Calculated properties

Ge₃Si₂ (space group R-3m) was studied in DFT (PBEsol), where its atomic volume equals 21.6 Å3/atom.
Within MS-B86bl, Hf₂Co₃Al (space group R-3m) is found to have a formation energy of -0.45 eV per atom.